DFT results

Formula	System	Theory	Remark	Result
amorphous indium gallium oxide with an atomic In:Ga ratio of 1:2	In atom (neighbours O at 2.11, 2.15, 2.21, 2.23, 2.24 and 2.26 Å; nearest metal Ga at 2.96 Å; 4.46 Å from the defect) at an O vacancy holding two H (charge +1; as H2; the missing O was bonded to 4 Ga; nearest metals Ga at 1.9 Å, Ga at 2.2 Å, Ga at 2.3 Å, Ga at 2.3 Å and Ga at 3.3 Å)	LAK on r2SCAN geometries	not checked against measurements; a learned potential made the glass; the isotropic part lacks core polarization; this form is never the stable one in HSE06	¹¹⁵In Fermi contact hyperfine coupling 29.3 MHz; ¹¹⁵In A-tensor principal value (smallest by absolute value) 27.5 MHz; principal value of A(¹¹⁵In) with the second-largest magnitude 27.8 MHz; principal value of A(¹¹⁵In) with the largest magnitude 32.7 MHz
gaseous SnMe2(OMe)2⁺	doublet, cation of: dimethoxodimethyltin	ωB97X-D3(BJ)	-	ZPVE 4.183 eV